Simulation summary

(101) ReZrN2 surface [Pnma]
functional: DFT-PBEsol
remark: perhaps lowered by a distortion
E_surf: 1.76 J/m^2